hydroxylated α-Al2O3(0001) slab bearing 15.3 bridge-bonded OH per nm², etch step *Al + *OH + HF(g) + HF(g) → *Al-F + HF(g) + H2O(g) (HF turning OH into H2O, with a second HF as the proton's relay), 1.37 nm² cell by r2SCAN+rVV10 (remark: not checked against measurements; a better way to the gas may need less; a surface atom is also pulled from its site) -> E_des of both gaseous products 2.32 eV